| crystal | symmetry | method | result |
|---|---|---|---|
| MgPb2SnTe4 | P2/m | r2SCAN | mean distance from Te to its 6 nearest neighbours 3.182 Å |
| ordered Sr₀.₅Ca₀.₅SnTe₂ | P2/m, #10 | r2SCAN | mean distance from Te to its 6 nearest neighbours 3.247 Å |
| ordered PbSe₀.₅Te₀.₅ | C2/m, #12 | HSE06 | mean distance from Te to its 6 nearest neighbours 3.227 Å |
| ordered Sn₀.₄Ge₀.₆Se₀.₄Te₀.₆ | Cm, #8 | PBEsol | mean distance from Te to its 6 nearest neighbours 3.021 Å |
| ordered BaLaTe₀.₅S₁.₅ | Cm, #8 | r2SCAN | mean distance from Te to its 6 nearest neighbours 3.283 Å; mean distance from S to its 6 nearest neighbours 3.103 Å |
| SrCa2PbTe3Se | Pm | r2SCAN | mean distance from Te to its 6 nearest neighbours 3.235 Å; mean distance from Se to its 6 nearest neighbours 3.138 Å |
| YAcRb₂Te₂S₂ | P2/m, #10 | r2SCAN | mean distance from Te to its 6 nearest neighbours 3.324 Å; mean distance from S to its 6 nearest neighbours 3.361 Å |
| Sn₂CdPbTeSe₃ | Pmmm, #47 | r2SCAN | mean distance from Te to its 6 nearest neighbours 3.069 Å |